Computed values

crystal  symmetry  case  method  remark  result
MgIn2N2  R-3m  -  r2SCAN+rVV10  -  theoretical density 6.50 g cm⁻³; signed distance to the hull of all other phases (positive above) 0 meV atom⁻¹; crystal binding energy relative to isolated atoms 3.74 eV per atom
Ca2Cu3  Cmcm  -  r2SCAN, intrinsic part, bands filled at 300 K  -  r2SCAN SHC 26 ħ/e S/cm
TaCo3Ga2  P-3m1, trigonal  wavelength: 555, thickness: 200  PBEsol, for the best-conducting or the mean polarisation  above a zero of ε1 at 0.31 eV that is too damped to count  lowest plasmon energy (best-conducting or mean polarization) 19.39 eV
BiCu3Mg2O6  R-3c, rhombohedral  -  HSE06 hybrid DFT  -  theoretical bandgap 1.09 eV
Ca6HfO8  Fm-3m, cubic  -  Boltzmann equation in r2SCAN+rVV10  -  ratio of coherence conductivity κ_c to total lattice thermal conductivity κ_L at 300 K (BTE with the r2SCAN functional) 4.20 %; lattice thermal conductivity anisotropy ratio κ_max/κ_min at 300 K (BTE, r2SCAN) 1.00; lattice thermal conductivity along the least conductive direction at 300 K (dispersion-corrected r2SCAN) 8.48 W/m-K; ⟨Γ/ω⟩ (phonon BTE, r2SCAN, 300 K) 1.65 %; average lattice thermal conductivity at 300 K from the Boltzmann transport equation with r2SCAN 8.48 W/m-K
BaCd  Cmcm, orthorhombic  -  r2SCAN+rVV10  -  total magnetic moment per atom 0.00 μ_B/atom
ScTi3N4  R-3m  -  r2SCAN, at 300 K with vibrations  -  r2SCAN volume at 300 K including vibrational effects 9.99 Å³/atom
Al2BiAs  I-42d  -  HSE06+D3  -  volume per atom 25.9 Å³/atom